DFT results

According to r²SCAN, orthorhombic Mg2Pt3Si5 (Cmc21, no. 36) has a nearest neighbours (Pt–Si) of 2.40 Å, a nearest neighbours (Mg–Pt) of 2.64 Å and a nearest neighbours (Mg–Si) of 2.76 Å.
At the r²SCAN level, orthorhombic Mg4PdGa3 (Pmm2, no. 25) shows an elastic constant (C44) of 55.7 GPa, an elastic constant (C55) of 16.7 GPa and an elastic constant (C66) of 35.2 GPa.
At the r²SCAN level, tetragonal Sc2Sb (I4/mmm, no. 139) shows a colour CIELAB (L*) of 65, a colour CIELAB (a*) of 2, a colour CIELAB (b*) of -8 and a colour CIELAB (C*) of 8.
At the r²SCAN level, Sc6PS4 (Cmcm) shows a mean Bader charge (Sc) of 1.48 e, a mean Bader charge (P) of -2.27 e and a mean Bader charge (S) of -1.65 e.
According to r²SCAN, tetragonal Y2TiPt3Si4 (P-4m2, no. 115) has a unscreened plasma energy of free electrons of 3.27 eV, a least unscreened plasma energy over polarisations of 1.12 eV, a lowest plasmon of 17.84 eV, a plasmonic quality −ε1/ε2 at 633 nm of 0.03, a sunlight absorbed by an opaque piece of 46 % and a daylight through a 10 nm film of 27 %.
According to r²SCAN, tetragonal NbAg4Zn5 (P4/mmm, no. 123) has a formation energy of -0.05 eV/atom.
At the r²SCAN level, Sc4Bi2N (I4/mmm) shows a field gradient Vzz (Bi) of -4.42 ×10²¹ V/m², a field gradient's asymmetry (Bi) of 0.00, a quadrupole coupling size (Bi) of 45.1 MHz, a highest NQR line (Bi) of 7.52 MHz, a field gradient Vzz (N) of 1.46 ×10²¹ V/m² and a field gradient's asymmetry (N) of 0.00.
At the r²SCAN+rVV10 level, hexagonal CoTe2 (P63mc, no. 186) shows a unscreened plasma energy of free electrons of 3.94 eV, a least unscreened plasma energy over polarisations of 2.24 eV, a lowest plasmon of 18.69 eV, a sunlight absorbed by an opaque piece of 47 %, a daylight through a 10 nm film of 28 % and a width of hyperbolic range of 0.00 eV.